PBE+D3(BJ) gives Ti2Cl3I3 (Amm2) a lattice parameter a of 5.917 Å, a b lattice parameter of 11.60 Å, a lattice parameter c of 6.881 Å, a calculated density of 4.097 g cm⁻³, a mean distance to the closest neighbouring atom of 2.547 Å and a minimum first-shell distance around Ti of 2.420 Å.
GGA-PBE predicts that rhombohedral KNbO3 (R3m) has a lattice parameter a of 5.735 Å, a lattice parameter c of 7.059 Å, a calculated density of 4.460 g cm⁻³, a mean distance to the closest neighbouring atom of 2.071 Å, a minimum first-shell distance around Nb of 1.893 Å and a longest Nb bond length in the first coordination shell of 1.893 Å. Experiment gives KNbO3 (distorted perovskite, Amm2) a density of 4.62 g/cm³.
GGA-PBEsol gives CuAlTe2 (P3m1) (+0.5% biaxial strain in the (0001) plane) a lattice parameter a of 4.257 Å, a lattice parameter c of 6.944 Å, a calculated density of 5.267 g cm⁻³, a mean distance to the closest neighbouring atom of 2.556 Å, a minimum first-shell distance around Te of 2.526 Å and a longest Te bond length in the first coordination shell of 2.731 Å. Experiment gives unstrained CuAlTe2 (chalcopyrite, I-42d) a density of 5.5 g/cm³.
GGA-PBE predicts that Ga2AsSb (Pmm2) (-1% biaxial strain in the (001) plane) has a lattice parameter a of 4.198 Å, a b lattice parameter of 12.64 Å, a lattice parameter c of 6.013 Å, a calculated density of 5.247 g cm⁻³, a mean distance to the closest neighbouring atom of 2.548 Å and a minimum first-shell distance around Sb of 2.634 Å.
GGA-PBEsol gives Cd3Zn5 (Pmm2) a lattice parameter a of 2.860 Å, a b lattice parameter of 9.095 Å, a lattice parameter c of 5.134 Å, a calculated density of 8.258 g cm⁻³, a mean distance to the closest neighbouring atom of 2.764 Å and a minimum first-shell distance around Cd of 2.795 Å.
GGA-PBEsol predicts that rhombohedral GeSi3 (R3m) (pressure: 2 GPa) has a lattice parameter a of 3.860 Å, a lattice parameter c of 18.90 Å, a calculated density of 3.205 g cm⁻³, a mean distance to the closest neighbouring atom of 2.349 Å, a minimum first-shell distance around Si of 2.335 Å and a longest Si bond length in the first coordination shell of 2.391 Å.
GGA-PBEsol predicts that an isolated sheet of Sb (elemental antimony) has a lattice parameter a of 4.331 Å, a b lattice parameter of 4.671 Å, a mean distance to the closest neighbouring atom of 2.821 Å, a distance between the outermost atomic planes of 2.795 Å, a minimum first-shell distance around Sb of 2.821 Å and a longest Sb bond length in the first coordination shell of 2.917 Å.
GGA-PBEsol predicts that Ru3Pt (Pmm2) has a lattice parameter a of 2.716 Å, a b lattice parameter of 4.303 Å, a lattice parameter c of 4.696 Å, a calculated density of 15.07 g cm⁻³, a mean distance to the closest neighbouring atom of 2.652 Å and a minimum first-shell distance around Ru of 2.643 Å.
GGA-PBEsol gives tetragonal Al6CoRhRu4 (P4mm) a lattice parameter a of 4.185 Å, a lattice parameter c of 8.873 Å, a calculated density of 7.780 g cm⁻³, a mean distance to the closest neighbouring atom of 2.554 Å, a minimum first-shell distance around Rh of 2.573 Å and a longest Rh bond length in the first coordination shell of 2.578 Å.
GGA-PBE predicts that monoclinic GeO7Sc2Si (Cm) has a lattice parameter a of 6.563 Å, a b lattice parameter of 8.690 Å, a lattice parameter c of 4.863 Å, a calculated density of 3.716 g cm⁻³, a mean distance to the closest neighbouring atom of 1.764 Å and an interaxial angle β in the conventional cell of 102.8 deg.
GGA-PBEsol gives trigonal AlAsGa3P3 (P3m1) a lattice parameter a of 3.879 Å, a lattice parameter c of 12.78 Å, a calculated density of 4.029 g cm⁻³ and a mean distance to the closest neighbouring atom of 2.372 Å.
GGA-PBE gives tetragonal AlInP2 (P-4m2) (-1% (001) biaxial strain) a lattice parameter a of 4.003 Å, a lattice parameter c of 5.790 Å, a calculated density of 3.646 g cm⁻³, a mean distance to the closest neighbouring atom of 2.434 Å, a minimum first-shell distance around P of 2.395 Å and a longest P bond length in the first coordination shell of 2.550 Å.